HSE06 ΔSCF predicts that an O atom (bonded to 3 Al at 1.83 to 1.89 Å; 2.7 Å from the defect's centre; 1.3 Å into the amorphous Al2O3 from the interface) at Sn on Ga's site with added H (charge +2; 0.5 Å into the amorphous InGaZnO4 from the interface) in a stack of amorphous Al2O3 on amorphous InGaZnO4 (remark: atoms' shifts narrowly missed their lab check; one small model of the interface; includes a wider rearrangement of the stack; atoms move off their sites; the band offset between the layers probably has the wrong sign) has a core-level O 1s binding-energy shift (relative to the mean line inside the amorphous InGaZnO4 without the defect) of 0.13 eV.
r2SCAN ΔSCF on HSE06 geometries predicts that an O atom (bonded to 2 Ga at 1.79 to 2.01 Å and 1 Zn at 1.95 Å; 3.5 Å from the defect's centre; 1.5 Å into the amorphous In3GaZn2O8 from the interface) at an O vacancy (charge +2; 0.1 Å into the amorphous In3GaZn2O8 from the interface) in a stack of a-Al$_{2}$O$_{3}$/a-In$_{3}$GaZn$_{2}$O$_{8}$ stack (remark: atoms' shifts narrowly missed their lab check; one small model of the interface; includes a wider rearrangement of the stack; atoms move off their sites) has a core-level O 1s binding-energy shift (relative to the same atom without the defect) of 1.10 eV.
RPBE ΔSCF on r2SCAN+rVV10 geometries predicts that an O atom (in C2H3O; bonded to C, and to Si of the surface) of reacted acetic acid (split into C2H3O (on Co and Si) and OH (on Si)) on clean Si-Co-Si trilayer-terminated CoSi$_{2}$(111) (coverage 0.91 × 10¹⁴ cm⁻²) (remark: not checked against measurements; other products may be lower) has a core-level O 1s binding-energy shift (relative to O bonded to C in gaseous AcOH, after adding the adsorbate-free surface's work function) of -1.33 eV.
r2SCAN ΔSCF gives an O atom (bonded to 1 W at 1.85 Å and 1 Hf at 1.95 Å with an angle of 127°; 2.7 Å from the defect's centre; 1.5 Å into the orthorhombic Hf0.5Zr0.5O2 from the electrode's outer plane that the polarization points away from) at F on O's site (1.9 Å into the orthorhombic Hf0.5Zr0.5O2 from the electrode's outer plane that the polarization points away from) in a stack of slab of orthorhombic Hf$_{0.5}$Zr$_{0.5}$O$_{2}$ between the (001) faces of two tungsten electrodes, with a further 6.0 O atoms per square nanometre (remark: atoms' shifts narrowly missed their lab check; one small model of the interface; the stack has a lower, rebuilt form; the shift's zero is unsure by a few tenths of an eV) a core-level O 1s binding-energy shift (relative to the mean line 3 to 5.5 Å from the metal in the orthorhombic Hf0.5Zr0.5O2 without the defect) of -0.40 eV.
HSE06 ΔSCF on r2SCAN geometries predicts that an O atom (neighbours In at 2.13 Å (which has 6 O), In at 2.16 Å (5 O), In at 2.16 Å (6 O), In at 2.23 Å (5 O); 2.61 Å from the defect) at interstitial H (charge -1; as H on metal; nearest metals In at 1.8 Å, In at 2.1 Å, In at 2.8 Å, In at 2.8 Å and In at 2.8 Å) in a-InGaZnO (In:Ga:Zn = 10:1:1) (remark: not checked against measurements; a learned potential made the glass; usually not the lowest form at this charge; without the cell's charged background, about 0.2 eV higher per unit of positive charge) has a core-level O 1s binding-energy shift (relative to its element's mean in the defect-free film) of 0.09 eV.
HSE06 ΔSCF on r2SCAN geometries gives an O atom (neighbours Zn at 1.95 Å (which has 3 O), Zn at 1.95 Å (4 O), In at 2.17 Å (5 O), In at 2.29 Å (5 O); 3.07 Å from the defect) at an O vacancy holding one H (charge +1; as H on metal; the missing O was bonded to 4 Zn; nearest metals Zn at 1.9 Å, Zn at 2.1 Å, Zn at 2.4 Å, Zn at 2.8 Å and Zn at 2.9 Å) in a-InGaZnO (In:Ga:Zn = 1:1:4) (remark: not checked against measurements; a learned potential made the glass; without the cell's charged background, about 0.2 eV higher per unit of positive charge) a core-level O 1s binding-energy shift (relative to its element's mean in the defect-free film) of 0.78 eV.
r2SCAN ΔSCF predicts that an O atom (neighbours Zn at 1.87 Å (which has 4 O), Ga at 1.93 Å (5 O), In at 2.09 Å (5 O)) in a-InGaZnO$_{4}$ model prepared by cooling at 3 K/ps (sample 5, generated by quenching, no defect introduced) (remark: not checked against measurements; a learned potential made the glass) has a core-level O 1s binding-energy shift (relative to its element's mean in the defect-free film) of -0.35 eV.
r2SCAN ΔSCF predicts that the C-C pair (C$_{Al}$–C$_{Al}$) in corundum (Al$_{2}$O$_{3}$) (charge -2, atom: O with 1 C at 1.42 Å and 3 Al at 1.92 to 2.20 Å, 1.4 Å from the defect) (remark: such values missed their lab check) has a core-level O 1s binding-energy shift (relative to the perfect crystal) of 1.09 eV, an initial-state part of the O 1s shift (relative to the perfect crystal) of 1.28 eV and a final-state (screening) part of the O 1s shift (relative to the perfect crystal) of -0.19 eV.